1. Tb₁₁Au₄In₉ [Cmmm, no. 65]: r²SCAN formation energy -0.77 eV per atom
2. Mg₆Ni [P1̄, no. 2]: r²SCAN density 2.47 g/cm³, energy above competing phases 31 meV/atom, cohesive energy 2.15 eV/atom, states at Fermi level 0.31 per eV per atom
3. Ba₃PbF₈ [I4/mmm, no. 139]: DD-r2SCANH with spin-orbit coupling excess of the least direct gap over the band gap by DD-r2SCANH 0.14 eV
4. SrGe₃ [I4/mmm, no. 139]: r²SCAN shear modulus 36 GPa, Young's modulus 87 GPa
5. AlSi2P [I-42d]: r²SCAN density 2.29 g/cm³, energy above competing phases 367 meV/atom, cohesive energy 4.08 eV/atom
6. Sc₃AsTe₃ [P2₁/m, no. 11], (001) slab: r2SCAN+rVV10 surface energy 0.39 J/m²
7. ScAuPb [F-43m]: r²SCAN volume 23.7 Å³ per atom
8. ThUC₂ [R3̄m, no. 166], (101̄4) slab: r²SCAN surface energy 1.13 J/m²
9. Hf₂ZrO [Cc, no. 9], (311̄) slab: r²SCAN surface energy 2.03 J/m²
10. Li2SnV3O8 [Cc]: r2SCAN+U+rVV10 volume 10.2 Å³ per atom
11. MgCdO₂ [I4₁/amd, no. 141]: r²SCAN volume 11.4 Å³ per atom
12. SiP [P6₃/mmc, no. 194]: r2SCAN+rVV10 shear modulus 31 GPa, Young's modulus 75 GPa
13. HoTa₂N₄ [Cmcm, no. 63]: r²SCAN bulk modulus 274 GPa
14. CaBe₂N₂ [I4/mcm, no. 140], (001) slab: r²SCAN (remark: may be polar) surface energy 2.12 J/m²
15. MgZrO₃ [R3c, no. 161], (112̄0) slab: r²SCAN surface energy 1.67 J/m²
16. CoAs [Pnma, no. 62]: r²SCAN density 8.41 g/cm³, cohesive energy 3.99 eV/atom, states at Fermi level 0.353 per eV per atom; vs expt.: density = 8.28 g/cm³ (modderite)